Calculated properties

[PBEsol+D3] KInTe2 (space group I4/mcm), (100) surface, 4.3 Å film: electron affinity = 3.30 eV
[PBEsol] ZrNi₅As (space group P4/mmm): density of states within about 0.4 eV of the Fermi level = 0.431 states/eV per atom